formula & functional & breaking C-H bond distance at the TS [Å] & transition-state H–O distance for the bond being formed [Å] & ν‡ (magnitude of the imaginary frequency, fixed slab) [cm-1] & net Bader charge on the adsorbate in the activated complex [e] & zero-point energy correction to the forward activation energy [eV] \\
\hline
the reaction CH3CHC(O)CHC* + O* → CH3CC(O)CHC* + OH* on Ru(0001) & rev-vdW-DF2 & 1.63 & 1.29 & 1576 & -1.76 & -0.18 \\